r2SCAN+U run on LiMnBO3 [P-6] finished: net magnetic moment μ = 0.00 μB/atom